First-principles data

| crystal | symmetry | system | functional | remark | result |
|---|---|---|---|---|---|
| Sc2BiSbO8(010) | #65 | slab thickness = 10.4 Å | HISS | - | EA 6.12 eV |
| Ag2ClI | #122 | - | PBEsol+D3(BJ) | doubtful: it relaxed to a cell whose proportions differ from the given one's by over 8% | me* 0.21 m_e |
| Mg2AuAg(110) | #225 | slab thickness = 9.2 Å | HSE06 | doubtful: it includes the strain energy of another functional's geometry | surface formation energy 0.91 J/m^2 |
| Zr10ZnCdPb6 | P-31m | - | r2SCAN | - | calculated E_gap 0.00 eV |
| Pb2STe | #1 | substitutional phosphorus impurity at the sulfur site (site 2 of 3), 1 in every 6 substituted | LDA | doubtful: it includes the strain energy of another functional's geometry | substitution energy 1.88 eV |
| Pd2AuSe3 | #164 | substitutional antimony impurity at the gold site, 1 in every 6 substituted | r2SCAN | - | lattice parameter along the a axis 7.425 angstrom; cell length c 5.068 angstrom; mean distance between the dopant and its 6 nearest neighbours 2.855 angstrom; volume change per atom 0.764 % |
| LaAuIn5 | #123 | neutral lanthanum on the gold site, supercell of 28 atoms | HSE06 | - | DOS within ~0.4 eV of EF 0.429 states/eV per atom |
| SnGeSi4 | #164 | substitutional gallium impurity at the tin site, 1 in every 6 substituted | MACE-MPA-0 (machine-learned potential) | - | substitution energy -0.38 eV |
| HfNbCS(11-20) | #187 | slab thickness = 6.6 Å | PBEsol | - | mean NN distance 2.253 angstrom; slab thickness d between the centres of the outermost atoms 5.615 angstrom; smallest interatomic separation 2.120 angstrom |
| Zr2GaSb3 | P-4m2 | neutral Ga-on-Zr antisite, 24-atom cell | HSE06 | - | DOS within ~0.4 eV of EF 0.395 states/eV per atom |
| InSbTe2 | - | Se substituting for Te (5-fold site) in a sheet, 1 in 16 | v2-sregTM | - | workfunction 3.98 eV |
| RbTl4AgO2S | #123 | - | MS0 | - | DOS within ~0.4 eV of EF 0.155 states/eV per atom |
| MnFe2Co | Pmm2 | (110) surface, 7.9 Å film | HSE06 | - | magnetization M 2.94 Bohr magnetons per atom |
| Mn2CoCuZn4 | #47 | - | r2SCAN | - | DOS within ~0.4 eV of EF 0.428 states/eV per atom; spin polarisation of the electronic states near the Fermi level -31.47 %; largest atomic spin magnetic moment 3.467 μB |
| SrCaSn | #62 | - | vdW-DF3-opt1 | - | calculated E_gap 0.37 eV |
| Ta7NbC4 | #156 | substitutional nitrogen impurity at the carbon site (site 4 of 4), 1 in every 16 substituted | r²SCAN+SOC | - | calculated energy separation between the highest filled and lowest empty states 0.000 eV |
| Fe11Si(010) | #65 | slab thickness = 11.8 Å | PBEsol | - | surface formation energy 3.06 J/m^2 |
| LaTaN2O | P21/m | - | MACE-MPA-0 (machine-learned potential) | - | lowest optical-branch frequency at the BZ center (negative for an imaginary mode) 49.11 cm⁻¹ |
| Na4SiCN4 | #12 | - | HSE12s | - | mixing enthalpy with respect to C2/m Na2CN2 and C2/m Na2SiN2 23.14 meV atom⁻¹ |
| α-tantalum hemicarbide | #164 | substitutional cadmium impurity at the tantalum site, 1 in every 18 substituted | r2SCAN | - | substitution energy 3.76 eV |
| In5NAsP2Sb | #6 | - | PBEsol | - | mean nearest-neighbour (NN) distance of arsenic for a coordination number of 4 2.597 angstrom; mean nearest-neighbour (NN) distance of phosphorus for a coordination number of 4 2.536 angstrom |
| Hg2SnSiP4 | #82 | substitutional arsenic impurity at the phosphorus site, 1 in every 16 substituted | PBEsol | - | substitution energy 0.14 eV |
| TlAlI4 | #14 | neutral missing iodine atom (site 4 of 4), supercell of 24 atoms | HSE06 | - | calculated width of the largest electronic gap close to EF 1.599 eV; calculated energy separation between the highest filled and lowest empty states 1.599 eV; total spin moment per cell 1 μB; largest atomic spin magnetic moment 0.236 μB |
| CoCuInBi | #31 | - | PET-OMat-S (machine-learned potential) | - | heat of formation 0.18 eV per atom |
| Ni5In(100) | #65 | slab thickness = 3.6 Å | HSE06 | - | calculated E_gap 0.00 eV |
| Pd2Au8Ag | - | (110)-oriented film, thickness ≈ 8 Å, indices referred to the ordered cell, Hg substituted for the outermost Au | N12 | - | workfunction 4.43 eV |
| YbRu2Ge2 | #139 | neutral germanium on the ruthenium site, supercell of 25 atoms | AM05 | - | DOS within ~0.4 eV of EF 0.529 states/eV per atom |
| Ta3V3Rh2(10-10) | #155 | slab thickness = 10.0 Å | optB88-vdW | doubtful: it includes the strain energy of another functional's geometry | surface formation energy 3.00 J/m^2 |
| hexagonal Mn3Ge | P63/mmc | W substituting for Ge, 1 in 6 | HSE06 | - | DOS within ~0.4 eV of EF 0.461 states/eV per atom; spin polarisation of the electronic states near the Fermi level -38.90 %; total spin moment per cell 66.56 μB; largest atomic spin magnetic moment 3.906 μB |
| Zr5Sb3P | P63/mcm | neutral N interstitial, 36-atom cell, from the pure elements | BEEF-vdW | doubtful: it includes the strain energy of another functional's geometry | ΔEf 0.72 eV |
| AlGa3Ge4O14 | #1 | - | PBEsol0 | - | calculated E_gap 5.55 eV |
| V5Cr | P63/mmc | (10-10) surface, 12.8 Å film | HSE06 | - | DOS within ~0.2 eV of EF 0.487 states/eV per atom |